First-principles data

1. CaYAsS in R3m, #160: DFT-r2SCAN calculated minimum direct band gap 1.43 eV